Calculated properties

interstitial F at the coincidence interface of C54 TiSi2(001) with Ru(0001), solute areal density 1/(0.79 nm²), lattice-matched with 1:3 surface cells at a relative rotation of 29.9°, Ru lattice strained 2% and 1.4%, lattice parameters ordered a < b < c | DFT (r2SCAN) (remark: not checked against measurements; an idealized interface, with no sites tried inside the Ru) | segregation energy from an interstitial site in bulk TiSi2 (negative if bound) (most stable site): -0.45 eV
C interstitial at the (011) twin boundary of C54-type TiSi2, most stable interstitial site, one solute atom per 1.13 nm², with a the shortest axis and c the longest | DFT (r2SCAN) (remark: not checked against measurements) | segregation energy from an interstitial site in bulk TiSi2 (negative if bound): -0.14 eV
interstitial F at the coincidence interface of C54 TiSi2(001) with Ta-terminated WC-type TaN(0001), one solute atom per 1.38 nm², matched at 7:19 surface cells, rotated by 4.2°, TaN strained by -1.2% and -1.8%, with a the shortest axis and c the longest | DFT-PBEsol (remark: not checked against measurements; an idealized interface, with no sites tried inside the TaN) | segregation energy from an interstitial site in bulk TiSi2 (negative if bound) (most stable site): -2.31 eV
H (interstitial) at the TiSi2(001)∥TiN(111) coincidence interface (Strukturbericht C54 TiSi2, Ti-terminated TiN), one solute atom per 1.38 nm², matched at 7:19 surface cells, rotated by 4.2°, TiN strained by -3.1% and -3.6%, with a the shortest axis and c the longest | DFT-PBEsol (remark: not checked against measurements; an idealized interface, with no sites tried inside the TiN; the host has moments that may be an artifact; the interface was relaxed in a higher electronic state) | segregation energy from an interstitial site in bulk TiSi2 (negative if bound) (most stable site): -0.97 eV
interstitial F at the coincidence interface of C54 TiSi2(001) with bcc Ta(110), one solute atom per 1.18 nm², matched at 6:15 surface cells, rotated by 10.7°, Ta strained by 1.6% and 0.2%, with a the shortest axis and c the longest | DFT (r2SCAN) (remark: not checked against measurements; an idealized interface, with no sites tried inside the Ta) | segregation energy from an interstitial site in bulk TiSi2 (negative if bound) (most stable site): -1.92 eV